Simulation summary

RPBE//r2SCAN+rVV10 run on H-covered Cu(100) at a coverage of 1.0 H atoms/nm², starting from the clean surface, simulation cell with a 1.01 nm² cross-section parallel to the surface (remark: r2SCAN+rVV10 missed its lab check on level shifts) finished: WF = 4.34 eV, shift in work function (ΔΦ) caused by the surface modification = 0.00 eV